Task: estimate the LDA (VWN) result for Fe (I4/mmm).
Answer: DOS near E$_F$ (about ±0.4 eV) 1.390 states/eV per atom and maximum site-projected spin moment 1.429 μ_B
In the lab, Fe (γ (fcc), Fm-3m) shows an ordered moment of 0.7 μB (for Fe, approximate, metastable γ-Fe at low temperature).

Q: What does r2SCAN give for the bismuth indium hydride BiInH$_6$ (P4/mmm) (ordered, space group P4/mmm, 33% unlike pairs) (remark: doubtful)?
A: The DOS near E$_F$ (about ±0.4 eV) is 0.090 states/eV per atom.

Task: estimate the AM05 result for GeC (germanium carbide) (Pm).
Answer: DOS near E$_F$ (about ±0.4 eV) 0.219 states/eV per atom

Task: estimate the optB86b-vdW result for the hafnium zirconium titanium nitride HfZrTiN$_3$ (C2/m).
Answer: DOS near E$_F$ (about ±0.4 eV) 0.375 states/eV per atom

Task: estimate the rev-vdW-DF2 result for Pb$_4$C$_3$Ge (P6$_3$mc).
Answer: DOS near E$_F$ (about ±0.4 eV) 0.245 states/eV per atom

Q: What does PBE give for the Ti-W-Nb-Co compound TiWNbCo$_9$ (P4mm)?
A: The DOS near E$_F$ (about ±0.4 eV) is 1.078 states/eV per atom.

Task: estimate the PBEsol result for TiMoP (Pmn21) (-1.2% biaxial strain in the (001) plane).
Answer: DOS near E$_F$ (about ±0.4 eV) 0.573 states/eV per atom, strain energy E$_s$ 5.340 meV/atom and average in-plane normal stress (+ tensile, − compressive) -4.932 GPa

Task: estimate the r2SCAN result for the Mn-Ni-In-Ga compound Mn$_3$Ni$_6$InGa$_2$ (P$\bar{3}$m1) (+2.4% (0001) biaxial strain).
Answer: DOS near E$_F$ (about ±0.4 eV) 0.573 states/eV per atom, DOS spin polarization near E$_F$ -37.92 %, maximum site-projected spin moment 3.786 μ_B, strain energy E$_s$ 14.69 meV/atom and average in-plane normal stress (+ tensile, − compressive) 7.345 GPa

Q: What does PBE give for the lead scandium selenide Pb$_2$Sc$_2$Se$_5$ (P3m1) (ordered, space group P3m1, 29% unlike pairs)?
A: The DOS near E$_F$ (about ±0.4 eV) is 0.363 states/eV per atom.

Q: What does SCAN give for the hafnium niobium iridium oxide HfNbIr$_2$O$_8$ (C2/m) (+1% [001] uniaxial strain)?
A: The DOS near E$_F$ (about ±0.4 eV) is 0.272 states/eV per atom.

Q: What does PBEsol give for GeBiSbTe4 (C2/m, monoclinic) (ε_biax = -1.6% in the (001) plane) (remark: doubtful: the average over energy may be far from the value at the Fermi level itself, and can even change the other way)?
A: The DOS near E$_F$ (about ±0.4 eV) is 0.443 states/eV per atom.

Task: estimate the PBE result for WMoN2 (P3m1) (+2% biaxial strain in the (0001) plane, other dimensions held).
Answer: DOS near E$_F$ (about ±0.4 eV) 0.401 states/eV per atom and average in-plane normal stress (+ tensile, − compressive) 13.31 GPa

Q: What does PBE give for In$_3$SbBi$_2$ (Pmm2) (+2% (001) biaxial strain) (remark: doubtful)?
A: The DOS near E$_F$ (about ±0.4 eV) is 0.337 states/eV per atom.

Q: What does PBE give for Co$_3$S$_4$ (tricobalt tetrasulfide) (Fd$\bar{3}$m) (under biaxial strain of +2.25% in the (001) plane, other dimensions fixed)?
A: The DOS near E$_F$ (about ±0.4 eV) is 0.663 states/eV per atom.

Q: What does PBEsol give for the tantalum vanadium oxide TaV$_3$O$_8$ (Amm2) (-0.5% [010] uniaxial strain)?
A: The DOS near E$_F$ (about ±0.4 eV) is 0.404 states/eV per atom, the DOS spin polarization near E$_F$ is 79.70 %, the maximum site-projected spin moment is 1.615 μ_B, the strain energy E$_s$ is 0.152 meV/atom and the uniaxial normal stress (compression negative) is -0.750 GPa.

Q: What does SCAN give for Nb$_4$RbO$_5$F (P4/mmm)?
A: The DOS near E$_F$ (about ±0.4 eV) is 0.199 states/eV per atom.

Q: What does WC give for AuO$_2$ (gold dioxide) (Fd$\bar{3}$m) (remark: doubtful)?
A: The DOS near E$_F$ (about ±0.4 eV) is 0.911 states/eV per atom.

Q: What does LDA give for the cobalt nickel silicide CoNiSi$_4$ (R$\bar{3}$m)?
A: The DOS near E$_F$ (about ±0.4 eV) is 0.210 states/eV per atom.

Q: What does r2SCAN+SOC give for the tungsten niobium chromium nitride W$_2$NbCrN$_4$ (P3m1) (+1% (0001) biaxial strain)?
A: The DOS near E$_F$ (about ±0.4 eV) is 0.484 states/eV per atom.

Q: What does revTPSS give for TiSiGe (C2/m) (+2.4% (001) biaxial strain)?
A: The DOS near E$_F$ (about ±0.4 eV) is 0.347 states/eV per atom.

Q: What does PBEsol give for the hafnium zirconium nitride HfZr$_5$N$_6$ (C2/m) ([010], [001] shear strain component = +1.5%)?
A: The DOS near E$_F$ (about ±0.4 eV) is 0.303 states/eV per atom, the strain energy E$_s$ is 1.424 meV/atom and the σ$_{shear}$ is 2.555 GPa.

Task: estimate the RPBE result for ordered Hf$_{0.5}$Zr$_{0.5}$Cr$_2$N$_3$ (P3m1).
Answer: DOS near E$_F$ (about ±0.4 eV) 0.358 states/eV per atom, DOS spin polarization near E$_F$ 12.37 % and maximum site-projected spin moment 2.667 μ_B

Q: What does LDA give for monoclinic molybdenum ditelluride (+3% (001) biaxial strain)?
A: The DOS near E$_F$ (about ±0.4 eV) is 0.398 states/eV per atom, the strain energy E$_s$ is 20.45 meV/atom and the average in-plane normal stress (+ tensile, − compressive) is 4.316 GPa.

Task: estimate the PBE result for the titanium iridium silicide TiIrSi (Pnma).
Answer: DOS near E$_F$ (about ±0.4 eV) 0.652 states/eV per atom